DFT results

orthorhombic perovskite strontium zirconium oxide (Pnma, orthorhombic)
functional: LDA
calculated E<sub>g</sub>^dir: 3.595 eV

cadmoselite (cadmium(II) selenide)
functional: HSE06
calculated E<sub>g</sub>^dir: 1.242 eV
lab value: band gap 1.74 eV (α, 298 K)